formula & system & functional & remark & transition level below conduction band (+1/-1) [eV] \\
\hline
substitutional fluorine impurity (F_O) in low-density (4.75 g cm⁻³) amorphous InGaZnO$_{4}$ & O site originally coordinated by Ga (1.83 Å) and two In (2.10 and 2.21 Å) & DFT-r2SCAN & a learned potential made the glass; not checked against measurements; one site in one model; includes a lasting rearrangement of the glass & -0.44 \\